Calculated properties

When nitrogen trapped by the silicon vacancy in titanium disilicide (TiSi2) (space group Fddd) (N with 1 Si and 3 Ti neighbors) is calculated with r²SCAN (remark: not checked against measurements), the binding energy of interstitial nitrogen to the vacancy excluding ZPE (positive for attraction) is 1.13 eV and the binding energy E_b between the vacancy and the N interstitial (zero-point vibrations included, positive if binding is favourable) is 1.16 eV.